With r²SCAN, we obtain for Sc3Mg3Rh2 in P-62m an unscreened Drude plasma energy of 3.33 eV, a lowest principal unscreened plasma frequency of 3.16 eV, a lowest plasmon frequency of 11.79 eV, a plasmonic figure of merit −ε′/ε″ at 633 nm of 0.40, an αs (opaque sample) of 37 % and a VLT (10 nm film) of 30 %.
Calculations on MgCu4Al in F-43m with r²SCAN yield an unscreened Drude plasma energy of 7.25 eV, a lowest plasmon frequency of 13.18 eV, a plasmonic figure of merit −ε′/ε″ at 633 nm of 0.48, an αs (opaque sample) of 29 %, a VLT (10 nm film) of 23 % and an average interband dielectric loss factor ε″ over the 800–2500 nm band of 20.
With r²SCAN, we obtain for Sr4ZnTi3O12 in Im-3m an unscreened Drude plasma energy of 2.29 eV, a lowest plasmon frequency of 1.56 eV, a width of the transparent region above the plasmon frequency of 0.00 eV, an αs (opaque sample) of 74 %, a VLT (10 nm film) of 96 % and an average interband dielectric loss factor ε″ over the 800–2500 nm band of 4.6.
Calculations on Ba2In2As2P in C2/m with r2SCAN+rVV10 yield an unscreened Drude plasma energy of 2.07 eV, a lowest principal unscreened plasma frequency of 1.33 eV, a lowest plasmon frequency of 11.28 eV, an αs (opaque sample) of 68 %, a VLT (10 nm film) of 45 % and a width of the hyperbolic region of 0.09 eV.
Calculations on Y2NbRh3 in R-3m with r²SCAN yield an unscreened Drude plasma energy of 4.88 eV, a lowest principal unscreened plasma frequency of 4.74 eV, a lowest plasmon frequency of 11.09 eV, an αs (opaque sample) of 42 %, a VLT (10 nm film) of 21 % and a width of the hyperbolic region of 0.00 eV.
Calculations on Ta8W2Mo in C2/m with r²SCAN yield an unscreened Drude plasma energy of 5.73 eV, a lowest principal unscreened plasma frequency of 5.53 eV, a lowest plasmon frequency of 23.17 eV, a plasmonic figure of merit −ε′/ε″ at 633 nm of 0.00, an αs (opaque sample) of 35 % and a VLT (10 nm film) of 24 %.
Calculations on ZnGa5Sn in P4/mmm with r²SCAN yield an unscreened Drude plasma energy of 8.94 eV, a lowest principal unscreened plasma frequency of 8.74 eV, a lowest plasmon frequency of 13.63 eV, a plasmonic figure of merit −ε′/ε″ at 633 nm of 2.1, an αs (opaque sample) of 12 % and a VLT (10 nm film) of 10 %.
With r²SCAN, we obtain for ScCo2Ge in Fm-3m an unscreened Drude plasma energy of 3.82 eV, a lowest plasmon frequency of 16.38 eV, an αs (opaque sample) of 51 %, a VLT (10 nm film) of 22 % and an average interband dielectric loss factor ε″ over the 800–2500 nm band of 15.
With r²SCAN, we obtain for ZrAu in P4/nmm an unscreened Drude plasma energy of 4.46 eV, a lowest principal unscreened plasma frequency of 3.94 eV, a lowest plasmon frequency of 13.32 eV, an αs (opaque sample) of 46 %, a VLT (10 nm film) of 18 % and a width of the hyperbolic region of 0.00 eV.
Calculations on Cu2AuAl2 in C2/m with r²SCAN yield an unscreened Drude plasma energy of 6.40 eV, a lowest principal unscreened plasma frequency of 5.29 eV, a lowest plasmon frequency of 15.37 eV, a plasmonic figure of merit −ε′/ε″ at 633 nm of 0.54, an αs (opaque sample) of 31 % and a VLT (10 nm film) of 21 %.
Calculations on TiNiRhPd in Pmmm with r²SCAN yield an unscreened Drude plasma energy of 4.00 eV, a lowest principal unscreened plasma frequency of 3.60 eV, a lowest plasmon frequency of 9.41 eV, an αs (opaque sample) of 37 %, a VLT (10 nm film) of 7 % and a width of the hyperbolic region of 0.00 eV.
With r²SCAN, we obtain for Ca2La2Rh in P4/mmm an unscreened Drude plasma energy of 2.83 eV, a lowest principal unscreened plasma frequency of 2.70 eV, a lowest plasmon frequency of 9.87 eV, a plasmonic figure of merit −ε′/ε″ at 633 nm of 0.42, an αs (opaque sample) of 42 % and a VLT (10 nm film) of 38 %.